CdTaS2 (space group P-6m2) was studied in rev-vdW-DF2, where its formation energy from the elements equals -0.88 eV/atom.
Li2Se2O5 (space group C2) (temperature: 300) was studied in Boltzmann equation in PET-MAD, on a structure that the potential relaxed and DFT didn't, where its mean LTC at 300 K (phonon Boltzmann equation, machine-learned force field) equals 2.31 W m⁻¹ K⁻¹, its κL along the highest-κL direction (BTE, MLIP, 300 K) equals 3.77 W m⁻¹ K⁻¹, its MLIP-BTE phonon thermal conductivity at 300 K, minimised over all directions equals 1.54 W m⁻¹ K⁻¹, its anisotropy factor κ_lat(max)/κ_lat(min) at T = 300 K from the BTE with MLIP force constants equals 2.44, its mean phonon thermal conductivity κph at 300 K for isotopically pure material (Boltzmann transport, machine-learned force field) equals 2.32 W m⁻¹ K⁻¹ and its average fractional linewidth Γ/ω at T = 300 K from the phonon BTE with an ML potential equals 3.9 %.
BAsO3 (space group P2_13) was studied in r2SCAN, of the electrons alone, at long wavelengths, where its index of refraction equals 1.453 and its optical birefringence equals 0.000.
PrYCl6 (space group P-6) was studied in r2SCAN+rVV10, where its formation energy from the elements equals -2.73 eV/atom.
Within r²SCAN, GdIr2Si2 (space group P4/nmm) is found to have a mean atomic volume of 16.7 Å3/atom.
lithium tetrafluoroaluminate (space group Cccm) was studied in r²SCAN, where its crystallographic density Dx equals 2.56 g/cc, its formation energy ΔEcp relative to the most competing phases equals 13 meV/atom and its energy of cohesion equals 5.08 eV/atom.
bismuth monoxide (space group R-3m) was studied in LDA, where its magnetic moment per atom equals 0.00 μB per atom.
ThFe2C2 (space group I4/mmm) was studied in r²SCAN (remark: the magnetic order is undecided), where its maximum atomic magnetic moment μ_max equals 0.26 μ_B, its magnetisation μ0M equals 0.00 T, its magnitude of the spin polarisation P at the Fermi energy equals 0.0 % and its energy gain of the FM state over the most stable alternative spin configuration equals -0.4 meV per magnetic atom.